1. CsRbMg3SiAs4 (space group P2): PET-OMat-S (machine-learned potential) transverse wave speed c_T in a polycrystalline solid 2.002 km/s, Debye temperature from elastic constants 215.3 K
2. CuAgGe₂N₂O₂ (space group Pm): DFT (PBEsol) (remark: without LO-TO splitting) highest Γ-point phonon frequency 865 cm^-1